Calculated properties

CuMnSb2 (No. 164); r²SCAN; mean Bader basin volume (Mn) 13.0 Å³; mean Bader basin volume (Cu) 14.1 Å³; mean Bader basin volume (Sb) 26.9 Å³
Ag3Cl6Hg (No. 14); r2SCAN+rVV10; mean Bader basin volume (Ag) 18.5 Å³; mean Bader basin volume (Hg) 19.7 Å³; mean Bader basin volume (Cl) 25.4 Å³